Simulation summary

Q: What does DFT-HSE06 give for CdAsP (space group C2) (remark: doubtful: it includes the strain energy of another functional's geometry)?
A: The formation energy per atom is -0.14 eV atom⁻¹.

Task: estimate the DFT-r2SCAN result for MnCoLiAu6 (space group Cm).
Answer: average volume per atom 16.2 A^3/atom

Task: estimate the DFT-PBEsol result for IrIn4 (space group Im-3m).
Answer: density of states N(E) averaged over approximately E_F ± 0.2 eV 0.816 states/eV per atom

Q: What does PET-OMat-S (machine-learned potential) give for Pt4PdFe7 (space group P-1)?
A: The formation energy per atom is -0.11 eV atom⁻¹.

Q: What does rMS-RPBEl give for CrPd3 (space group I4/mmm) (-0.8% biaxial strain in the (001) plane)?
A: The net magnetization is 0.80 Bohr magnetons per atom.

Q: What does DFT (LDA) give for Li5Si (space group P-62m)?
A: The average volume per atom is 14.9 A^3/atom.

Q: What does DFT-PBEsol give for Nb6Sn2As (space group P-62m)?
A: The average volume per atom is 18.2 A^3/atom.

Task: estimate the DFT-PBEsol result for Sr3Ga3Ge2TaO14 (space group P321) (+3% biaxial strain in (0001), no Poisson relaxation).
Answer: average in-plane stress (tensile positive) 5.482 GPa

Q: What does r2SCAN+rVV10 give for C12H10Br2ZnN2O4 (space group P-1) (lattice fixed to that of C12H10Cl2ZnN2O4)?
A: The theoretical band gap is 2.03 eV.

Task: estimate the MACE-MPA-0 (machine-learned potential) result for UPdSb (space group P6_3/mmc).
Answer: formation energy per atom -0.48 eV atom⁻¹

Task: estimate the optB88-vdW result for SrLi4Ge3 (space group P4/mmm).
Answer: density of states N(E) averaged over approximately E_F ± 0.2 eV 0.461 states/eV per atom

Task: estimate the HSE06+D3 result for GeH3BCl5NSi (space group P21/m).
Answer: theoretical lowest direct bandgap 6.600 eV

Task: estimate the PBE+U result for SbNi7O12 (space group Cm).
Answer: net magnetization 0.35 Bohr magnetons per atom

Task: estimate the HSE12s result for La4PtZn2Pd (space group Pmm2).
Answer: theoretical band gap 0.00 eV

Task: estimate the SevenNet-l3i5 (machine-learned potential) result for NiPb4 (space group P3_121).
Answer: average volume per atom 27.1 A^3/atom

Task: estimate the DFT-r2SCAN result for Cs2AgAuTe2 (space group P-6m2).
Answer: G_VRH 14.12 GPa, modulus of elasticity (Hill average) 36.19 GPa, elastic stiffness constant C11 62.60 GPa, elastic stiffness constant C12 33.29 GPa, elastic stiffness constant C13 11.20 GPa and elastic stiffness constant C33 33.75 GPa